Compound  Space group  Case  Theory  Remark  Result  observed
rhombohedral arsenic  -  -  r2SCAN  it relaxed far from the starting structure  binding energy per atom relative to free atoms 2.86 eV per atom  cohesive energy 302 kJ/mol (0 K)
hauerite (MnS2)  Pa-3  -  LAK  -  spin magnetic moment of Mn 4.39 μ_B  ordered moment 5 μB (pyrite, for Mn)
weissbergite (thallium antimony sulfide)  P-1  on the r2SCAN+rVV10 structure  GLLB-SC  -  calculated minimum direct band gap 2.37 eV  smallest direct gap 1.69 eV (300 K, reflectivity)
CsCdInTe3  C2/c  -  vdW-DF-cx  -  formation energy -0.60 eV per atom  -